First-principles data

Q: What does DFT (LDA) give for the AbA–BcB stacking of bilayer WSSe with its S-W-Se sheets in S-to-S contact (out-of-plane pressure of 8 GPa, stacking labeled bottom to top, anions in uppercase) (remark: not checked against measurements)?
A: The interlayer spacing between the facing atomic planes is 2.449 Å, the electrostatic potential step (vacuum above minus below) is -188.1 mV, the interlayer shear mode of rigid layers is 33.1 cm-1, the interlayer breathing mode of rigid layers is 57.5 cm-1, the splitting of the top two valence bands at K is 215 meV and the mean electrostatic potential at the upper layer's atoms minus the lower's is -187.1 mV.

Task: estimate the rev-vdW-DF2 result for a bilayer of GaSe-type GaInTe2 (Te-Ga-In-Te from the bottom) on GaSe-type GaInTe2 (Te-In-Ga-Te from the bottom) in AbbA BaaB stacking (stacking notation starts at the bottom, capitals mark anions) (remark: not checked against measurements; sensitive to the choice of valence shells).
Answer: interlayer spacing between the facing atomic planes 3.408 Å

Q: What does r²SCAN+rVV10 give for a ZrSSe monolayer on a GaSe monolayer in AbbA BcA stacking, with ZrSSe ordered S-Zr-Se from the bottom (stacking notation starts at the bottom, capitals mark anions, common in-plane lattice imposed on the layers) (remark: not checked against measurements)?
A: The interlayer spacing between the facing atomic planes is 3.151 Å, the electrostatic potential step (vacuum above minus below) is -106.5 mV, the interlayer shear mode of rigid layers is 15.0 cm-1, the interlayer breathing mode of rigid layers is 30.3 cm-1 and the electron transfer from the lower layer to the upper is 1.23 ×10¹² cm⁻².

Q: What does r²SCAN+rVV10 give for a SnSSe (Se-Sn-S from the bottom) on ZrSe2 bilayer in AbC AbC stacking (stacking notation starts at the bottom, capitals mark anions, common in-plane lattice imposed on the layers) (remark: not checked against measurements)?
A: The interlayer spacing between the facing atomic planes is 3.111 Å, the electrostatic potential step (vacuum above minus below) is -284.8 mV, the interlayer shear mode of rigid layers is 16.3 cm-1, the interlayer breathing mode of rigid layers is 30.4 cm-1 and the electron transfer from the lower layer to the upper is 0.22 ×10¹² cm⁻².

Task: estimate the r²SCAN+rVV10 result for a bilayer of ZrSSe (S-Zr-Se from the bottom) on PtSe2 in AbC AcB stacking (stacking notation starts at the bottom, capitals mark anions, common in-plane lattice imposed on the layers) (remark: not checked against measurements).
Answer: interlayer spacing between the facing atomic planes 3.117 Å, electrostatic potential step (vacuum above minus below) 51.9 mV, interlayer shear mode of rigid layers 12.3 cm-1, interlayer breathing mode of rigid layers 27.7 cm-1 and electron transfer from the lower layer to the upper -2.63 ×10¹² cm⁻²

Task: estimate the rev-vdW-DF2 result for a bilayer of GaSe-type Ga2SSe (Se-Ga-Ga-S from the bottom) on SnS2 in AbC AccA stacking (sites lettered from the bottom, anions in capitals, strained to a common lattice) (remark: not checked against measurements; sensitive to the choice of valence shells).
Answer: interlayer spacing between the facing atomic planes 3.078 Å

Task: estimate the optB86b-vdW result for a bilayer of GaSe-type GaInS2 (S-In-Ga-S from the bottom) on PtSe2 in AbC AccA stacking (stacking notation starts at the bottom, capitals mark anions, common in-plane lattice imposed on the layers) (remark: not checked against measurements; sensitive to the choice of valence shells).
Answer: interlayer spacing between the facing atomic planes 2.950 Å

Task: estimate the r²SCAN+rVV10 result for an antiparallel bilayer of CdI2-type ZnBr2 in AbC AcB stacking (sites lettered from the bottom, anions in capitals).
Answer: interlayer spacing between the facing atomic planes 3.294 Å and interlayer breathing mode of rigid layers 28.0 cm-1

Q: What does optB86b-vdW give for an AP-stacked CdI2-type ZnCl2-on-HfS2 bilayer in the AbC AcB registry (stacking notation starts at the bottom, capitals mark anions, common in-plane lattice imposed on the layers) (remark: not checked against measurements)?
A: The interlayer spacing between the facing atomic planes is 3.038 Å, the electrostatic potential step (vacuum above minus below) is 88.2 mV, the interlayer shear mode of rigid layers is 16.9 cm-1 and the interlayer breathing mode of rigid layers is 34.8 cm-1.

Q: What does DFT (LDA) give for a vdW bilayer of In2S3 with α-In2Se3-type layers stacked AcBbA BcCaB and their four-coordinate sides in contact (-2% in-plane biaxial strain, sites labeled bottom to top, uppercase for anions and lowercase for cations) (remark: not checked against measurements; a layer's own planes slip at some shifts, so it may keep its form only by symmetry)?
A: The interlayer spacing between the facing atomic planes is 2.867 Å, the electrostatic potential step (vacuum above minus below) is -1.9 mV, the interlayer shear mode of rigid layers is 14.5 cm-1, the interlayer breathing mode of rigid layers is 25.5 cm-1 and the mean electrostatic potential at the upper layer's atoms minus the lower's is -4.2 mV.

Task: estimate the r²SCAN+rVV10 result for a bilayer of α-In2Se3-type Al2Se3 (fourfold side down) in AbBcA BaAcB stacking (stacking notation starts at the bottom, capitals mark anions) (remark: rough, as the gap is nearly or fully closed).
Answer: interlayer spacing between the facing atomic planes 3.343 Å, interlayer shear mode of rigid layers 13.2 cm-1 and interlayer breathing mode of rigid layers 25.7 cm-1

Q: What does optB86b-vdW give for a bilayer of GaSe-type Ga2SSe (S-Ga-Ga-Se from the bottom) in AbbA BaaB stacking (stacking notation starts at the bottom, capitals mark anions) (remark: not checked against measurements; sensitive to the choice of valence shells)?
A: The interlayer spacing between the facing atomic planes is 3.206 Å.

Q: What does r²SCAN+rVV10 give for a heterobilayer of parallel GaSe-type AlSe stacked on PtSe2 in the AbC AbbA configuration (stacking notation starts at the bottom, capitals mark anions, common in-plane lattice imposed on the layers) (remark: not checked against measurements)?
A: The interlayer spacing between the facing atomic planes is 3.206 Å, the electrostatic potential step (vacuum above minus below) is 238.0 mV, the interlayer shear mode of rigid layers is 14.7 cm-1, the interlayer breathing mode of rigid layers is 25.3 cm-1 and the electron transfer from the lower layer to the upper is -6.49 ×10¹² cm⁻².